Simulation summary

tungsten rhenium sulfide WReS$_{4}$ (P$\bar{6}$m2) by r2SCAN+D3(BJ) → density of states within about 0.2 eV of the Fermi energy 0.568 states/eV per atom
In-Ga-Bi compound InGaBi$_{2}$ (P3m1) by r²SCAN → density of states within about 0.2 eV of the Fermi energy 0.060 states/eV per atom
platinum indium germanide Pt$_{5}$InGe (P4/mmm), biaxially strained by +1.5% in the (001) plane by LDA+SOC → density of states within about 0.2 eV of the Fermi energy 0.552 states/eV per atom
Ti$_{2}$GeN (P6$_{3}$/mmc), +6.75% shear, axes [0001] and [1$\bar{1}$00] by OFR2 → density of states within about 0.2 eV of the Fermi energy 0.526 states/eV per atom, strain energy 22.74 meV/atom, stress in shear 8.502 GPa